Computed values

| Compound | Symmetry | Theory | Remark | Mixing enthalpy with respect to R32 GeO2 and R32 SnO2 [meV/atom] |
|---|---|---|---|---|
| monoclinic Ge2O6Sn | C2 | rigid-ion Morse (force field) | doubtful: the cell and its end members may not have kept one structure | -3.564 |